Simulation summary

PET-MAD-S 1.6 (machine-learned potential) predicts that BaSrHf2O6 (P4/mmm) (under biaxial strain of +1.6% in the (001) plane) has a strain energy Es of 8.407 meV/atom and a mean in-plane normal stress in the tension-positive convention of 5.699 GPa.
PET-OMat-S (machine-learned potential) predicts that Sn2Ge2SeTe3 (Cm) (-1.6% uniaxial strain along [001]) has a strain energy Es of 0.696 meV/atom and an applied uniaxial stress (σ > 0 for tension) of -0.470 GPa.